Simulation summary

Ir3CuGa4 (I4/mmm) by r²SCAN -> field gradient Vzz (Cu) 4.15 ×10²¹ V/m², field gradient's asymmetry (Cu) 0.00, quadrupole coupling size (Cu) 22.1 MHz, highest NQR line (Cu) 11.0 MHz, field gradient Vzz (Ga) 6.57 ×10²¹ V/m², field gradient's asymmetry (Ga) 0.21
tetragonal Zr5Fe4Co (P4/mmm) by r²SCAN -> field gradient Vzz (Co) 0.99 ×10²¹ V/m², field gradient's asymmetry (Co) 0.88, quadrupole coupling size (Co) 10.0 MHz, highest NQR line (Co) 1.97 MHz
orthorhombic Lu2TiO5 (Cmcm) by r²SCAN -> field gradient Vzz (Lu) 15.7 ×10²¹ V/m², field gradient's asymmetry (Lu) 0.09, quadrupole coupling size (Lu) 1325 MHz, highest NQR line (Lu) 284 MHz, field gradient Vzz (Ti) 5.84 ×10²¹ V/m², field gradient's asymmetry (Ti) 0.40
trigonal CaTc2O8 (P-3m1) by r²SCAN+rVV10 -> field gradient Vzz (Ca) 1.98 ×10²¹ V/m², field gradient's asymmetry (Ca) 0.00, quadrupole coupling size (Ca) 1.95 MHz, highest NQR line (Ca) 0.418 MHz, field gradient Vzz (Tc) 4.26 ×10²¹ V/m², field gradient's asymmetry (Tc) 0.00
HfTaFe (I4mm) by r²SCAN -> field gradient Vzz (Hf) -1.62 ×10²¹ V/m², field gradient's asymmetry (Hf) 0.00, quadrupole coupling size (Hf) 132 MHz, highest NQR line (Hf) 28.3 MHz, field gradient Vzz (Ta) 11.5 ×10²¹ V/m², field gradient's asymmetry (Ta) 0.00
cubic Sc4NiIn12 (Im-3m) by r²SCAN -> field gradient Vzz (Sc) 1.74 ×10²¹ V/m², field gradient's asymmetry (Sc) 0.00, quadrupole coupling size (Sc) 9.25 MHz, highest NQR line (Sc) 1.98 MHz, field gradient Vzz (Ni) 0.00 ×10²¹ V/m²
monoclinic BeSn2F6 (C2/c) by r²SCAN+rVV10 -> field gradient Vzz (Be) 0.08 ×10²¹ V/m², field gradient's asymmetry (Be) 0.20, quadrupole coupling size (Be) 0.102 MHz, highest NQR line (Be) 0.052 MHz, field gradient Vzz (Sn) -22.9 ×10²¹ V/m², field gradient's asymmetry (Sn) 0.08
cubic Ba2SrWO6 (Pn-3) by r²SCAN -> field gradient Vzz (Sr) -0.24 ×10²¹ V/m², field gradient's asymmetry (Sr) 0.00, quadrupole coupling size (Sr) 1.74 MHz, highest NQR line (Sr) 0.290 MHz, field gradient Vzz (W) -0.017 ×10²¹ V/m², field gradient's asymmetry (W) 0.00